HSE06 hybrid DFT predicts that KGaSiS4 in I-4 (I-4 atomic arrangement with 33% mixed pairs) has a volume per atom of 26.2 Å^3/atom.
rev-vdW-DF2 gives Sn2CuO3 in P21/m a volume per atom of 17.9 Å^3/atom.
MACE-MPA-0 (machine-learned potential) predicts that TiTaFeCo in F-43m (under biaxial strain of -2% in the (001) plane) has a volume per atom of 13.6 Å^3/atom.
r²SCAN+D3(BJ) predicts that C10Br22 in P-1 (under biaxial strain of -0.8% in the (100) plane) has a volume per atom of 24.8 Å^3/atom.
r2SCAN meta-GGA gives CsNbS2 in P-6m2 a volume per atom of 22.6 Å^3/atom.
PET-MAD-S 1.6 (machine-learned potential) gives Ag2CuSbS4 in I-42m a volume per atom of 22.4 Å^3/atom.
DFT (PBEsol) gives Y4PtAl3 in Pmm2 (under biaxial strain of -3% in the (010) plane) a volume per atom of 22.5 Å^3/atom.
DFT (PBEsol) predicts that In2GaBP4 in Aem2 has a volume per atom of 19.9 Å^3/atom.